Simulation summary

* MgIn$_3$SnP$_5$ (C222$_1$): r2SCAN+rVV10 density 4.23 g/cm³, energy above competing phases 2 meV/atom, cohesive energy 3.47 eV/atom